Formula	Symmetry	Case	Theory	Surface energy γ [J/m^2]
(211) sodalite-type Al6Ca4O13 surface	-	-	DFT-r2SCAN	1.45
(131) orthorhombic AlCuNi surface	Cmcm, No. 63	spin-unpolarized	DFT-r2SCAN	1.79